Calculated properties

* Zr2Pd4ZnAl (P-3m1): DFT (r2SCAN) elastic stiffness constant C11 227 GPa, elastic stiffness constant C12 131 GPa, elastic stiffness constant C13 108 GPa, elastic stiffness constant C33 248 GPa, elastic stiffness constant C44 39.9 GPa, elastic stiffness constant C14 4.5 GPa
* MnAgZn4 (P4/mmm): DFT (r2SCAN) elastic stiffness constant C11 147 GPa, elastic stiffness constant C12 65.1 GPa, elastic stiffness constant C13 91.6 GPa, elastic stiffness constant C33 111 GPa, elastic stiffness constant C44 65.3 GPa, elastic stiffness constant C66 45.9 GPa
* La7NiRh4 (Cm): DFT (r2SCAN) elastic stiffness constant C46 1.4 GPa
* BaEr2CuO5 (Pnma): DFT (r2SCAN) elastic stiffness constant C44 63.7 GPa, elastic stiffness constant C55 98.2 GPa, elastic stiffness constant C66 58.7 GPa